VRuO4 (Cmmm, no. 65), +3% equibiaxial strain in (001), other strain components zero by BLYP → electronic density of states near the Fermi level (within about 0.2 eV) 0.581 states/eV per atom
AlTi2Hf2N3 (P63/mmc, no. 194), (0001) biaxial strain, ε = +1% by PBE → electronic density of states near the Fermi level (within about 0.4 eV) 0.308 states/eV per atom, energy relative to the unstrained structure 2.877 meV per atom, avg. in-plane stress (+ = tension) 3.583 GPa
Al4Ba (I4/mmm, no. 139) by PET-MAD-S 1.6 (machine-learned potential) → volume 24 A^3/atom
KH2PO3Se (Cm) by PBEsol → volume 15 A^3/atom
Sc5Al2P7 (C2/m), +2% biaxial strain in the (010) plane, other dimensions held by r2SCAN → electronic density of states near the Fermi level (within about 0.4 eV) 0.108 states/eV per atom, energy relative to the unstrained structure 10.72 meV per atom, avg. in-plane stress (+ = tension) 4.584 GPa
In3ScO6 (R3, no. 146), (0001) biaxial strain, ε = +1.6% by LAK → computed band gap 2.7 eV
PdK2Cl4 (P4/mmm, no. 123) by PBEsol → me* 0.99 m0
Ge3Si (P-6m2, no. 187), +2% strain applied along the [0001] axis by Tersoff (force field) → frequency of the lowest Γ-point optical mode (negative values denote imaginary frequencies) 77.58 1/cm
Cu2WS4, sheet, +2% biaxial strain in its plane by r2SCAN → ionization potential 5.9 eV
TiGeSi2O8 (Immm, no. 71), +2% equibiaxial strain in (100), other strain components zero by PBEsol → directional harmonic mean hole mass ⟨1/mh*⟩⁻¹ 1.633 m0, energy relative to the unstrained structure 10.93 meV per atom, avg. in-plane stress (+ = tension) 9.418 GPa
BiAgCl4, isolated sheet by PBE+D3 → computed band gap 1.7 eV
cubic perovskite ZrPbO3 by HSE06 → computed direct band gap 3.478 eV
CdEu2B2O6 (C2/m, no. 12) by PBE+U → a 9.444 Å, cell length b 5.280 Å, c lattice constant 6.454 Å, conventional unit cell angle β 118.4 degrees
Sn4Ge9Si3 (Cm, no. 8) by PBE → formation enthalpy 0.1 eV per atom
Ge2Si5 (Imma, no. 74) by PBE → volume 21 A^3/atom
WS3 (Pm-3m, no. 221), (111) biaxial strain, ε = -1.2% by r2SCAN → avg. in-plane stress (+ = tension) -1.507 GPa
TaNb2VO8 (Cmm2, no. 35) by HSE06 → net spin moment 0.3 μB/atom
In2GaAlSb4 (P1) by PBE → relative energy vs. Pm ordering 0.455 meV per atom
orthorhombic PtSi by PBE → distance from silicon to the furthest atom in its first coordination sphere 2.891 Å
PdCoGeSi (Pmm2, no. 25) by PET-OMat-S (machine-learned potential) → volume 14 A^3/atom
BiSnSbSe4 (R3m, no. 160), -1% strain applied along the [0001] axis by PBEsol → volume 26 A^3/atom
Ga3As2Sb (I-4m2, no. 119) by r2SCAN+D3(BJ) (remark: doubtful: it includes the strain energy of another functional's geometry) → formation enthalpy -0.3 eV per atom
Ag2K2SiGeO6 (C2, no. 5) by PBEsol → volume 15 A^3/atom
AlSn3 (P-6m2, no. 187) by PET-OMat-S (machine-learned potential) → formation enthalpy 0.1 eV per atom
GaAlO3 (P21), +1.5% uniaxial strain along [100] by PBEsol → energy relative to the unstrained structure 0.741 meV per atom, uniaxial stress (tension positive) 1.309 GPa
Ti3Nb (Imm2), -2% biaxial strain in the (100) plane by PBE → a 2.859 Å, cell length b 9.255 Å, c lattice constant 5.165 Å, density ρ 5.748 g/cm^3, average nearest-neighbor distance 2.711 Å, shortest Ti–X distance (X in the first shell) 2.694 Å
NiCoMn2Sb2 (R3m, no. 160), at a pressure of 6 GPa by PBE → electronic density of states near the Fermi level (within about 0.2 eV) 0.336 states/eV per atom, spin polarization ratio near the Fermi energy 98.92 %, maximum spin magnetic moment on a single atom 3.527 μ_B
TiZnCO (R3m, no. 160) by r2SCAN → formation enthalpy -1.0 eV per atom
Zn3Cs2N2Te (P6/mmm, no. 191) by LDA → volume 28 A^3/atom
MoTi2N3 (Immm, no. 71), at a pressure of 4 GPa by LAK → computed band gap 0.0 eV
zinc-blende AlSb, -3% axial strain along [111] at fixed cross-section by PBE → computed band gap 0.9 eV; vs measured: unstrained AlSb (zincblende, F-43m): band gap = 1.6 eV (0 K)
Al4Ga3Sb5As2 (R3m) by PET-OMat-S (machine-learned potential) → formation enthalpy -0.2 eV per atom